At the DFT-PBEsol level, Fr8Hg2As3P (Pm, #6) (remark: doubtful: the cell isn't fully relaxed) shows a ΔE_mix vs. R-3m Fr4HgP2 and R-3m Fr4HgAs2 of 0.494 meV atom⁻¹.